Be15Ta6Ni8 (Fm-3m): calculated and measured properties

Lattice constant a. Measurements give 10.68 Å (G phase, Mg6Cu16Si7 type). Calculations give 10.68 Å with DFT (PBE).